Calculated properties

Crystal & Case & Theory & Remark & Valence band maximum of the slab's upper half relative to vacuum [eV] & E_LUMO − E_vac for the upper half of the slab [eV] \\
\hline
previously adsorbate-free (110) face of InP loaded with 6.1 HCl per square nanometer & 1.47 nm² cell & r2SCAN+rVV10 & a rebuilt layer, which a real surface needn't reach; this method missed its lab check on level shifts & -7.34 & -5.47 \\